Simulation summary

RhOCl (Pmmn, no. 59); r2SCAN+rVV10; average volume per atom: 16.1 A^3/atom
Pb(OH)Cl·2H2O (P2_1, no. 4), treated as non-magnetic; r2SCAN+rVV10; E_form: -1.14 eV per atom
FeCa2N2 (Ibam, no. 72); r²SCAN; theoretical density: 3.88 g/cc; cohesive energy of the solid: 4.30 eV per atom
BeZnSi2O6 (C222, no. 21); r²SCAN; average volume per atom: 12.3 A^3/atom
NaMnH3 (R-3m); r2SCAN+rVV10; magnetization M: 0.00 μB per atom
CaBa2SeO6 (Fm-3m, no. 225); GGA-PBE; theoretical density: 5.73 g/cc; decomposition energy ΔEd (compound minus competing phases): -24 meV atom⁻¹; cohesive energy of the solid: 4.84 eV per atom
cubic SnCs2Br6; r2SCAN+rVV10; magnetization M: 0.00 μB per atom
Pd2LaSb2 (P4/nmm, no. 129); r²SCAN; calculated band gap: 0.00 eV; vs observed: band gap 0 eV (CaBe2Ge2 type, a metal, no gap)